Calculated properties

Within rev-vdW-DF2, H-adatom-decorated Ru_Mo in isolated 1L 2H-MoS₂ (remark: not checked against measurements) is found to have a binding energy (positive if they attract) (between neutral defects) of 1.34 eV.
Within RPBE, complex of one Mo atom on an Si site and one Si vacancy in MoSi₂ (I4/mmm) (remark: not checked against measurements; uses lower magnetic states in which it wasn't relaxed; may not be converged with the cell's size) is found to have a binding energy (positive if they attract) (Si vacancy and Mo on Si's site) of 1.82 eV.
zinc substituting for boron next to an adsorbed hydrogen atom in suspended monolayer h-BN was studied in HSE06 (remark: depends on the cell's size; not checked against measurements), where its binding energy (positive if they attract) (between neutral defects) equals 4.34 eV.